Calculated properties

| crystal | symmetry | theory | atomic volume [Å³/atom] |
|---|---|---|---|
| VPb2ScO6 | Amm2 | PET-MAD-S 1.6 (machine-learned potential) | 13.7 |